[RPBE ΔSCF on r²SCAN+rVV10 geometries] bare TiN(100) surface, surface Ti atom (bonded to 5 N, and to O of the adsorbate; 0.1 Å above the adsorbate-free surface's top heavy atom; one of 2 alike) beside intact adsorbed MoO2Cl2, adsorbed at an areal density of 0.86/nm² (remark: its lab check passed, but had no case like this): ΔE_B(Ti 2p3/2) relative to the substrate line = 0.37 eV
[r²SCAN ΔSCF on r²SCAN+rVV10 geometries] bare C54-TiSi2(001), surface Ti atom (bonded to 7 Si, and to F of the adsorbate; 0.1 Å above the adsorbate-free surface's top heavy atom; one of 3 alike) beside reacted WF6 (split into F4W (on Si and Ti), F (on Si and Ti) and F (on Ti)), coverage 0.64 per nm² (remark: its lab check passed, but had no case like this; the thin slab distorts; the surface is metastable, as it has a lower form; other products may be lower): ΔE_B(Ti 2p3/2) relative to the substrate line = 0.97 eV, Ti 2p3/2 CLS in the initial-state approximation, relative to the substrate peak = 1.15 eV, core-hole screening contribution to the Ti 2p3/2 BE shift relative to the substrate signal = -0.18 eV
[r²SCAN ΔSCF on r²SCAN+rVV10 geometries] bare TiO2 anatase (101) surface, surface Ti atom (bonded to 5 O, and to Cl of the adsorbate; 0.8 Å below the adsorbate-free surface's top heavy atom) beside the adsorbed product of the step MoO2Cl2 → MoO2Cl* + Cl*, adsorbed at an areal density of 0.86/nm² (remark: its lab check passed, but had no case like this; the product may have lower forms; less sure for a transition metal in a compound): ΔE_B(Ti 2p3/2) relative to the substrate line = -0.19 eV, Ti 2p3/2 CLS in the initial-state approximation, relative to the substrate peak = -0.37 eV, core-hole screening contribution to the Ti 2p3/2 BE shift relative to the substrate signal = 0.18 eV